Computed values

a-InGaO (In:Ga = 1:1), hydroxyl's O at interstitial H (charge -1; with two electrons trapped on metals) / r2SCAN ΔSCF (remark: a learned potential made the glass; some sites may ionize in a larger cell; some sites aren't minima in HSE06; most sites include a lasting rearrangement of the glass; most sites are probably less stable than at charge +1) / 1σ of the O 1s CLS (N = 32 sites) 0.53 eV
a-InZnO (In:Zn = 1:5), O atom (of those within 4 Å) whose 1s level changes most at an O vacancy holding one H (charge +1) / HSE06 ΔSCF on r2SCAN geometries (remark: not checked against measurements; a learned potential made the glass; some sites include a lasting rearrangement of the glass) / 1σ of the O 1s CLS (N = 19 sites) 0.39 eV
amorphous phase of In-Ga-Zn-O with 1:1:4 cation stoichiometry, O atom (of those within 4 Å) whose 1s level changes most at an O vacancy holding one H (charge +1) / HSE06 ΔSCF on r2SCAN geometries (remark: not checked against measurements; a learned potential made the glass; some sites include a lasting rearrangement of the glass) / 1σ of the O 1s CLS (N = 18 sites) 0.46 eV